Calculated properties

surface reaction SiH4(ads) + Cl(ads) → SiH3(ads) + HCl(ads) on Rh(211) bearing 5.6 preadsorbed Cl per nm², 1.07 nm² cell by r2SCAN+rVV10//rev-vdW-DF2 (remark: not checked against measurements; an adsorbed state may be short-lived; only a state on top of the layer, and a chemisorbed one may have been missed; it may split as it lands; the slab's lower magnetic state isn't used) => ΔE_rxn (species adsorbed separately) -2.20 eV